Calculated properties

| Crystal | Space group | System | Functional | Remark | Result |
|---|---|---|---|---|---|
| silver zinc tin sulfide (Ag2ZnSnS4) | Pc | ε_biax = +1.5% in the (001) plane | PET-MAD-S 1.6 (machine-learned potential) | - | V/N 23.4 A^3/atom |
| CaZnAsI | R-3m | - | r2SCAN+D3(BJ) | - | effective mass of electrons 0.15 m_e |
| Ni2SbSn | P-6m2 | ε_biax = +1.2% in the (0001) plane | r2SCAN | - | ρ_ab (phonon-limited, 300 K) 5.996 uOhm cm; 300 K lattice-scattering resistivity along c 15.07 uOhm cm; electron-phonon coupling parameter 0.260; average distance an electron travels between collisions at 300 K 13.82 nm |
| BiO3Sr | R-3 | - | r2SCAN+rVV10 | doubtful: it includes the strain energy of another functional's geometry | ΔH_f -2.07 eV atom⁻¹ |